Calculated properties

Hf2CBi (No. 194) by HSE06 (remark: doubtful: it includes the strain energy of another functional's geometry) -> enthalpy of formation -0.69 eV/atom
LuScCl4Br2 (No. 5) by PET-MAD-S 1.6+D3(BJ) (machine-learned potential) -> enthalpy of formation -2.47 eV/atom
Sc8TeSe3 (Amm2) by HSE06 -> average volume per atom 20.2 Å³ per atom
WMo3S2Se6 (No. 6), neutral Se vacancy defect (Vac_Se) (site 1 of 6), 24-atom supercell, elemental reference states by LDA (remark: doubtful: it includes the strain energy of another functional's geometry) -> energy of formation 3.24 eV
Mo4AlSi3Ge4 (Imm2) by r2SCAN -> mass density 7.568 g/cc, nearest-neighbor distance averaged over all atoms 2.635 Å, a 4.611 Å, b-axis lattice constant 9.225 Å, length of lattice vector c 8.104 Å, average bond length from Al to its 10 closest atoms 2.691 Å
Au5Cu, (100) film, about 10 Å thick, with Li for the outermost Au by PBEsol -> nearest-neighbor distance averaged over all atoms 2.587 Å, vertical distance between the top and bottom atoms 7.611 Å, nearest-neighbour distance from a substitution site to the rest of the slab 2.482 Å
SrSnTeO6 (No. 149) by PBEsol -> lowest ω_opt(Γ) (< 0 if imaginary) 124.3 cm-1
MgTaNi2 (No. 123), Nb at the Ta position (Nb_Ta), substituted fraction x = 1/8 by PBEsol -> substitution energy E_sub 0.22 eV